r²SCAN run on cubic HfY₆S₈ [Fm-3m] finished: reflectance trough wavelength = 420 nm, dip reflectance = 5 %
r²SCAN run on tetragonal Ni₂Mg₂Y [I4/mmm] finished: reflectance trough wavelength = 480 nm, dip reflectance = 59 %
r²SCAN run on orthorhombic Zn₂Mg₄La [Cmmm] finished: reflectance trough wavelength = 420 nm, dip reflectance = 63 %
r²SCAN run on Ca3MgAu2 [Immm] finished: reflectance trough wavelength = 720 nm, dip reflectance = 65 %
r²SCAN run on rhombohedral ScMgS₂ [R-3m] finished: reflectance trough wavelength = 560 nm, dip reflectance = 10 %
r²SCAN run on orthorhombic Zn₄CuSc [Pmma] finished: reflectance trough wavelength = 400 nm, dip reflectance = 52 %
r²SCAN run on cubic Ag₆LuO₈Cl [Fm-3m] finished: reflectance trough wavelength = 580 nm, dip reflectance = 20 %
r²SCAN run on orthorhombic AlZn₄Mg [Immm] finished: reflectance trough wavelength = 710 nm, dip reflectance = 80 %
r2SCAN+U run on tetragonal Mn₂YBaO₅ [P4/mmm] finished: reflectance trough wavelength = 720 nm, dip reflectance = 5 %
r²SCAN run on Sc2ZnB2 [Cmmm] finished: reflectance trough wavelength = 650 nm, dip reflectance = 32 %
r²SCAN run on monoclinic Pt₅IrLa₆ [C2/m] finished: reflectance trough wavelength = 510 nm, dip reflectance = 29 %
r²SCAN run on ζ-Fe2N-type ditungsten carbide finished: reflectance trough wavelength = 520 nm, dip reflectance = 48 %
r²SCAN run on tetragonal PdCoSb [P4/nmm] finished: reflectance trough wavelength = 470 nm, dip reflectance = 42 %
r²SCAN run on MgTi3 [P-6m2] finished: reflectance trough wavelength = 480 nm, dip reflectance = 50 %
r²SCAN run on orthorhombic Zn₂PtSr [Pnma] finished: reflectance trough wavelength = 490 nm, dip reflectance = 44 %
r²SCAN run on Mg2IrSi2 [C2/m] finished: reflectance trough wavelength = 580 nm, dip reflectance = 46 %
r²SCAN run on rhombohedral Zn₁₅Zr₂Mg₂ [R-3m] finished: reflectance trough wavelength = 610 nm, dip reflectance = 56 %
r²SCAN run on hexagonal Cr₃GeC₂ [P6₃/mmc] finished: reflectance trough wavelength = 450 nm, dip reflectance = 41 %
r²SCAN run on Sr2CaRh4Sn3 [P-4m2] finished: reflectance trough wavelength = 410 nm, dip reflectance = 42 %
r²SCAN run on monoclinic Al₃Mg₃Sc₂ [Pm] finished: reflectance trough wavelength = 420 nm, dip reflectance = 52 %
r2SCAN+rVV10 run on C10H10AuN2O2S8 [P21/c] finished: reflectance trough wavelength = 540 nm, dip reflectance = 15 %
r²SCAN run on orthorhombic Ga₂InRh [Cmcm] finished: reflectance trough wavelength = 550 nm, dip reflectance = 51 %
r²SCAN run on orthorhombic Cu₃Ca₂Si₅ [Ibam] finished: reflectance trough wavelength = 700 nm, dip reflectance = 47 %
r²SCAN run on cubic ZrCo₂Ge [Fm-3m] finished: reflectance trough wavelength = 460 nm, dip reflectance = 47 %